Within DFT (PBEsol), Li2CdSiTe4 (I-42m) (remark: doubtful) is found to have a static dielectric constant κ of 9.8.

Se-site Cl (site 3 of 3) in Sc5TeSe5 (P-1) (1/15 substitution) was studied in optB88-vdW, where its DOS within ~0.4 eV of EF equals 0.533 states/eV per atom.

Ta substituting for Zr (site 2 of 2) in Zr3Ni4Bi2Sb2 (Fmm2) (1 in 9) was studied in HSE06 hybrid DFT, where its calculated largest gap near EF equals 0.623 eV and its calculated energy separation between the highest filled and lowest empty states equals 0.000 eV.

Experiment gives CaSiO3 (wollastonite, P-1) a longitudinal speed of sound of 7.48 km/s, a transverse speed of sound of 4.26 km/s and a Debye temperature of 594 K (from elastic constants). davemaoite (CaSiO3) (Pm-3m) was studied in rigid-ion Morse (force field), where its vL (polycrystal) equals 9.881 km/s, its polycrystalline transverse sound velocity equals 5.401 km/s and its Debye characteristic temperature from elastic data equals 841.9 K.

Ti-site Cu (15-fold site) in Ti5Ge3 (P63/mcm) (1/20 substitution) was studied in vdW-DF3-opt1, where its DOS within ~0.4 eV of EF equals 0.746 states/eV per atom.

A (100)-oriented surface of Sc2SnO2 (I4/mmm) (3.6 Å thick) was studied in DFT-LDA, where its surface formation energy equals 1.11 J/m².

Within DFT-LDA, the (010) surface of PtCu2Al (C2/m) (4.2 Å film) is found to have a DOS within ~0.2 eV of EF of 0.632 states/eV per atom.

A neutral Co vacancy (next to 12 Co) in MnCo7 (Fm-3m) (32-atom cell, Co-rich) was studied in r2SCAN meta-GGA (remark: doubtful), where its defect formation energy equals 2.32 eV.

Within PET-OMAD-S (machine-learned potential), Al-site In in Rh2PtAl (I-4m2) (1/8 substitution) is found to have a substitution energy of 1.46 eV.

Within r2SCAN meta-GGA, the (11-20) surface of Y3Sc2 (R-3m) (6.8 Å film) is found to have an average nearest-neighbor distance ⟨dNN⟩ of 3.272 Å, a geometric slab thickness excluding atomic radii of 5.320 Å and a minimum interatomic distance of 3.145 Å.

Within AM05, AlZn7S5Te3 (P1) (dopants on nearby sites) (remark: doubtful: it includes the strain energy of another functional's geometry) is found to have a pair interaction energy (negative = attractive) of -0.803 eV.

Within HSE12s, CaMgAg5 (I-4m2) is found to have a calculated bandgap energy of 0.00 eV.

Within DD-RSH-CAM, Rb2NaMnF6 (I4/mmm) is found to have a calculated energy separation between the highest filled and lowest empty states of 8.700 eV and a largest atomic spin magnetic moment of 3.583 μ_B.

Within r2SCAN+rVV10, neutral antisite Ag on the Hf sublattice in HfCo4Ag (F-43m) (24-atom cell, chemical potentials of the pure elements) (remark: doubtful: it includes the strain energy of another functional's geometry) is found to have a defect formation energy of 2.10 eV.

A (11-20)-oriented surface of Au4In2Sb (R-3m) (7.2 Å thick) was studied in HSE12, where its electron work function equals 4.37 eV.

The (110) surface of LaInOSe2 (Aem2) (7.9 Å film) was studied in DFT (PBEsol), where its surface formation energy equals 0.63 J/m².

The neutral Ta vacancy in Ta4CuGa (I422) (24-atom cell, chemical potentials of the pure elements) was studied in DFT (PBEsol), where its defect formation energy equals 3.64 eV.

Within DFT (PBEsol), the neutral Cs vacancy in Cs2PbF6 (P-3m1) (27-atom cell, chemical potentials of the pure elements) is found to have a defect formation energy of 7.26 eV.

Within optPBE-vdW, Sc-site Zr (8-fold site) in Sc4IrPt2Zn (R-3m) (1/16 substitution) is found to have a DOS within ~0.4 eV of EF of 0.682 states/eV per atom.

Within r2SCAN+rVV10, Zn substituting for Ge in Fe13Ge3 (Pm-3m) (1 in 6) is found to have a substitution energy of 0.28 eV.

A (010)-oriented surface of YbBr2 (Pnnm) (6.8 Å thick) was studied in HSE06 hybrid DFT (remark: 4f levels left out), where its calculated bandgap energy equals 5.67 eV.

Within HSE06 hybrid DFT, KNaO (Cmmm) is found to have a formation energy referenced to the P42/mnm phases of K2O and Na2O of 15.84 meV/atom.

Within PET-MAD-S 1.6 (machine-learned potential), Cu4ZnCdSn2S8 (C2) is found to have a bulk modulus of 70 GPa.

Within HISS, a (100)-cut slab of Pb4CdTe5 (approximately 8 Å thick, {322} in cubic notation) is found to have a calculated minimum direct energy gap of 1.126 eV.

The neutral O vacancy (next to 2 Ga and 1 Ta) in Ga2TaSbO8 (Cmmm) (24-atom cell, chemical potentials of the pure elements) was studied in DFT (PBEsol), where its defect formation energy equals 4.74 eV.

TiSe3 (P21/m) was studied in rev-vdW-DF2, where its formation energy from the elements equals -0.86 eV atom⁻¹.

Within PET-OMAD-S (machine-learned potential), CdHgZnTe3 (P3m1) is found to have a volume of 32.2 Å³/atom.

W2RhCo (I4/mmm) was studied in BEEF-vdW, where its DOS within ~0.4 eV of EF equals 0.625 states/eV per atom.

Within SOGGA, a (100)-oriented surface of CoGe2 (C2/m) (14.4 Å thick) is found to have an electron work function of 4.54 eV.

The neutral Sc vacancy in ScTiSnN (P-3m1) (32 atoms per supercell) was studied in r2SCAN meta-GGA, where its DOS within ~0.4 eV of EF equals 0.540 states/eV per atom.

Ag2AuGaF6 (C2/m) was studied in r2SCAN meta-GGA, where its reciprocal of the direction-averaged inverse hole effective mass equals 2.426 m_0.

Within r2SCAN+rVV10, the neutral Sb vacancy (site 3 of 4) in Sb8Se3 (C2/m) (Se-rich limit, 44-atom supercell) (remark: doubtful: it includes the strain energy of another functional's geometry) is found to have a defect formation energy of 0.13 eV.